Within PBEsol ΔSCF on r²SCAN+rVV10 geometries, a surface Hf atom (bonded to 6 O, and to N of the adsorbate; 1.5 Å below the adsorbate-free surface's top heavy atom; one of 2 alike) beside the adsorbed product of the step O-Hf(NEtMe)3* + O → O-Hf(NEtMe)2(NMeCHMe)* + OH (earlier: Hf(NEtMe)4 binds at O-H and loses NEtMe as HNEtMe) on HfO2(-111) (monoclinic, hydroxylated, 2.3 terminal OH nm⁻² + 2.3 bridging OH nm⁻²) (surface coverage 0.76 nm⁻²) (remark: its lab check passed, but had no case like this; its calibration, in a metal, may not carry over; the product may have lower forms; less sure, as electrons probably drifted into a level that the hole pulls down; less sure for a transition metal in a compound) is found to have a binding energy Eb of the hafnium 4f7/2 level with respect to the vacuum level of the surface without adsorbates (calibrated to one measured line) of 21.09 eV.